Computed values

IrNi5Au2 (Immm)
functional: SevenNet-l3i5 (machine-learned potential)
volume: 13.2 Å³ per atom

orthorhombic Ca3Zn4 intermetallic (Immm, no. 71)
functional: r2SCAN meta-GGA
volume: 24.3 Å³ per atom

rhombohedral Pt4Bi3SbAs4 (R3, no. 146)
functional: r2SCAN meta-GGA
volume: 21.4 Å³ per atom

Fe2Co2PtNi (P-3m1)
functional: EAM (force field)
volume: 11.4 Å³ per atom

hexagonal La2LuScO6 (lanthanum lutetium scandium oxide) (P-6m2, no. 187)
functional: HSE06 hybrid DFT
volume: 15.6 Å³ per atom

tetragonal Co2Ag5Al intermetallic (P4mm, no. 99)
functional: r2SCAN meta-GGA
volume: 15.3 Å³ per atom

V2Co2SiGe (P-4m2)
functional: SevenNet-l3i5 (machine-learned potential)
volume: 13.8 Å³ per atom

Zn2SnPbAs2Sb2 (C2)
functional: r2SCAN meta-GGA
volume: 29.1 Å³ per atom

Cu2CdGeSTe3 (Cm)
functional: GGA-PBEsol
volume: 25.5 Å³ per atom

NpPd2Si2 (I4/mmm)
functional: PET-OMat-S (machine-learned potential)
remark: not the ground state
volume: 17.1 Å³ per atom

cubic Rb3MoSe4 (rubidium molybdenum selenide) (I-43m, no. 217)
functional: r2SCAN meta-GGA
volume: 35.6 Å³ per atom

rhombohedral SnGe4SSe4 (R3m, no. 160)
functional: PET-OMAD-S (machine-learned potential)
volume: 22.3 Å³ per atom

tetragonal TiNb3MoNi intermetallic (I4/mmm, no. 139)
functional: HSEsol
volume: 15.6 Å³ per atom

tetragonal Sr5SSe4 (I4/mmm, no. 139)
functional: HSE06 hybrid DFT
volume: 30.2 Å³ per atom

SrCd2N2 (P-3m1)
functional: PET-MAD-S 1.6 (machine-learned potential)
volume: 16.6 Å³ per atom

Zr2Fe2Cu (C2/c)
functional: PET-OMat-S (machine-learned potential)
volume: 15.7 Å³ per atom

triclinic Sn4Ge10SiC (P1, no. 1)
functional: GGA-PBEsol
volume: 23.7 Å³ per atom

monoclinic SrCd2SbBi (Cm, no. 8)
functional: r2SCAN meta-GGA
volume: 31.7 Å³ per atom

hexagonal Ca3Ag3AsP2 (P-6, no. 174)
functional: GGA-PBEsol
volume: 19.6 Å³ per atom

cubic KTlLiRhF6 (F-43m, no. 216)
functional: DFT-LDA
volume: 12.5 Å³ per atom

cubic Cs3ScF6 (cesium scandium fluoride) (Fm-3m, no. 225)
functional: MS0
volume: 22.7 Å³ per atom

rhombohedral Zr2InN (zirconium indium nitride) (R-3m, no. 166)
functional: r2SCAN meta-GGA
volume: 17.5 Å³ per atom

tetragonal Ni5Pt4 intermetallic (I4/mmm, no. 139)
functional: GGA-PBEsol
volume: 12.6 Å³ per atom

orthorhombic Cu2GeSSe2 (Imm2, no. 44)
functional: GGA-PBEsol
volume: 20.1 Å³ per atom